Crystal & Space group & System & Theory & Remark & Result \\
\hline
elementary step IrF* → Ir* + F* on Ir(111) in the presence of 23.3 preadsorbed B* per nm² & - & surface cell area 1.03 nm² & r2SCAN+rVV10//rev-vdW-DF2 & this method puts whole depositions too far uphill; the surface itself rearranges; the search may have missed a lower arrangement of the layer & energy of reaction with all species adsorbed separately -0.92 eV \\
alpha-Al2O3 & R-3c & La on Al's site next to Zn on Al's site, charge -1 & r2SCAN meta-GGA & such values missed their lab check, which had only other elements & initial-state Al 2p BE shift vs. pristine bulk (one atom, 2.4 Å from defect center) -0.64 eV; initial-state Al 2p BE shift vs. pristine bulk (one atom, 4.1 Å from defect center) -0.60 eV \\
tungsten carbide (WC) & P$\bar{6}$m2, No. 187 & Ti diffusion by exchange with a vacancy, replacing tungsten, with a tungsten-site vacancy as its partner & r2SCAN meta-GGA & not checked against measurements; activation energies built on it missed their lab check & activation energy for migration within the (001) plane 3.92 eV; upper bound on the migration barrier for three-dimensional diffusion 4.21 eV; highest saddle-point energy for solute jumps, relative to the most stable solute–vacancy pair 2.19 eV \\
zinc blende Al$_{0.75}$Sc$_{0.25}$N co-doped with 8.33% Mg and 8.33% Hf on the cation sites & - & relaxed lattice parameters and positions (zero stress), one Al$_{28}$Sc$_{12}$Hf$_{4}$Mg$_{4}$N$_{48}$ SQS, no configurational averaging & DFT (PBEsol) & not checked against measurements & energy above the wurtzite phase 112.6 meV per formula unit \\